Simulation summary

brookite titania, $\mathrm{Ga_{Ti}}$ by r2SCAN, against HSE06's band edges => donor level below the CBM 3.30 eV, acceptor level position above E$_v$ 0.57 eV, trap depth of the deepest defect level, relative to the nearest band edge 0.57 eV
PbIn2O5 (Cmcm) by G0W0 with the Wannier-Mott model (from r2SCAN) (remark: estimated for the indirect exciton, with the direct one at 1.80 eV, and with the binding by the Wannier-Mott model) => calculated optical band gap (G0W0-BSE) 1.62 eV